First-principles data

| Compound | Space group | Theory | Result |
|---|---|---|---|
| sulvanite-type Cu3VTe4 | P-43m | r2SCAN | cell volume per atom 25.8 Å³ per atom |
| ZrNbAs | Pnma | r2SCAN | magnetic moment 0.00 μB per atom |